{"compound": "interstitial O in amorphous In-Ga-O with an In/Ga atomic ratio of 3/1", "system": "site-averaged", "method": "r2SCAN", "remark": "a learned potential made the glass; not checked against measurements; it may sooner change its charge at most sites; a lower hop is often missed", "lowest single-hop barrier (charge 0, the O-O bond passes to another pair of O) [eV]": 1.04}
{"compound": "N on Si's site with added H near the interface of nitrided SiO2 on Si(001)", "system": "7.6 Å from interface 1 on the Si side", "method": "HSE06", "remark": "one site in one model", "total spin moment in charge state +1 [μB]": 1, "largest atomic Hirshfeld spin population, on Si, charge state +1 [μB]": 0.42}
{"compound": "oxygen-deficient, lanthanum-doped HfO2 in the tetragonal P42/nmc structure (compensating vacancies on 1.56% of O sites, dopants on 6.25% of cation sites and filling one by one the adjacent cation layers stacked along b of the polar cell)", "system": "Hf30La2O63 cell at its equilibrium lattice parameters", "method": "LDA", "remark": "not checked against measurements; the tetragonal cell is distorted, and is tetragonal only on average", "shortest pseudocubic lattice parameter [Å]": 5.061, "median of the three pseudocubic lattice parameters [Å]": 5.079, "maximum pseudocubic lattice parameter [Å]": 5.081}
{"compound": "a Si vacancy near the interface of nitrided SiO2 on the polar faces of 4H-SiC", "system": "0.6 Å into the 4H-SiC from interface 1, the Si face, (0001), of 4H-SiC against nitrided SiO2, at a site bonded to 3 C + 1 N", "method": "HSE06", "remark": "one site in one model; the defect moves or rebonds away from this site; this method missed its lab check; includes rebonding", "fixed-geometry +2 → +1 level above the valence-band edge of 4H-SiC [eV]": 1.96, "reorganization energy in the final charge state, q = +2 → +1 [eV]": 0.61, "fixed-geometry +1 → +2 level above the valence-band edge of 4H-SiC [eV]": 0.46, "reorganization energy in the final charge state, q = +1 → +2 [eV]": 0.89, "ΔQ (+2/+1) [amu^½ Å]": 12.5}